First-principles data

Sr2Ag6Zn (P-3m1, #164) / r2SCAN / CIELAB lightness: 90 / redness (a*): -2 / colour coordinate b*: 4 / C* value in CIELAB color space: 4
W2Rh5Pt (Amm2, #38) / r2SCAN / CIELAB lightness: 84 / redness (a*): 1 / colour coordinate b*: -3 / C* value in CIELAB color space: 3
Ca3AgSi3 (C2/m, #12) / r2SCAN / CIELAB lightness: 71 / redness (a*): 0.00 / colour coordinate b*: -5 / C* value in CIELAB color space: 5
Heusler Co2TiSn / r2SCAN / CIELAB lightness: 81 / redness (a*): -4 / colour coordinate b*: 2 / C* value in CIELAB color space: 4
Y6P5S (C2/m) / r2SCAN / CIELAB lightness: 64 / redness (a*): 0.00 / colour coordinate b*: 0.00 / C* value in CIELAB color space: 0.00
LiSr2Pd4As3 (P-4m2, #115) / r2SCAN / CIELAB lightness: 74 / redness (a*): -5 / colour coordinate b*: 10 / C* value in CIELAB color space: 11
La2Pt4CuZn3 (P-4m2, #115) / r2SCAN / CIELAB lightness: 76 / redness (a*): 5 / colour coordinate b*: 0.00 / C* value in CIELAB color space: 5
Ag2AuGa8 (C2/m, #12) / r2SCAN / CIELAB lightness: 90 / redness (a*): -1 / colour coordinate b*: 1 / C* value in CIELAB color space: 1
La2Pd4ZnSi3 (P-4m2) / r2SCAN / CIELAB lightness: 76 / redness (a*): 0.00 / colour coordinate b*: 7 / C* value in CIELAB color space: 7
Y6AuSe2S3 (C2/m, #12) / r2SCAN / CIELAB lightness: 77 / redness (a*): -1 / colour coordinate b*: 15 / C* value in CIELAB color space: 15
Co2RhSi2 (P4/mbm, #127) / r2SCAN / CIELAB lightness: 69 / redness (a*): 2 / colour coordinate b*: 2 / C* value in CIELAB color space: 3
Sc2Ir2Zn (Immm, #71) / r2SCAN / CIELAB lightness: 73 / redness (a*): 3 / colour coordinate b*: 0.00 / C* value in CIELAB color space: 3
ZrCr3Ge2 (P6_3/mmc, #194) / r2SCAN / CIELAB lightness: 77 / redness (a*): 3 / colour coordinate b*: 2 / C* value in CIELAB color space: 4
ScPd3Ga (Cmcm, #63) / r2SCAN / CIELAB lightness: 75 / redness (a*): -1 / colour coordinate b*: 8 / C* value in CIELAB color space: 8
Nb4AuZnC2 (P-6m2) / r2SCAN / CIELAB lightness: 76 / redness (a*): 0.00 / colour coordinate b*: 0.00 / C* value in CIELAB color space: 0.00
CaZn2Al3 (P6/mmm, #191) / r2SCAN / CIELAB lightness: 85 / redness (a*): 4 / colour coordinate b*: -2 / C* value in CIELAB color space: 5
La4AuAsS2 (P2/m, #10) / r2SCAN+rVV10 / CIELAB lightness: 53 / redness (a*): 5 / colour coordinate b*: -4 / C* value in CIELAB color space: 6
La6Zn5Ge (Cmmm, #65) / r2SCAN / CIELAB lightness: 82 / redness (a*): -1 / colour coordinate b*: 4 / C* value in CIELAB color space: 4
Y5Au2Si2 (Cmce, #64) / r2SCAN / CIELAB lightness: 74 / redness (a*): 2 / colour coordinate b*: 3 / C* value in CIELAB color space: 3
AgInBi (F-43m) / r2SCAN+rVV10 / CIELAB lightness: 88 / redness (a*): 3 / colour coordinate b*: 3 / C* value in CIELAB color space: 5
NiRh4Ga5 (P4/mmm, #123) / r2SCAN / CIELAB lightness: 74 / redness (a*): -1 / colour coordinate b*: 0.00 / C* value in CIELAB color space: 1
Sr2RhZn3Ga4 (P-4m2, #115) / r2SCAN / CIELAB lightness: 83 / redness (a*): 5 / colour coordinate b*: 10 / C* value in CIELAB color space: 11
TiSnSb (Fddd, #70) / r2SCAN / CIELAB lightness: 78 / redness (a*): 0.00 / colour coordinate b*: 2 / C* value in CIELAB color space: 2
SrPd2P4 (Fddd, #70) / r2SCAN / CIELAB lightness: 70 / redness (a*): -3 / colour coordinate b*: 4 / C* value in CIELAB color space: 5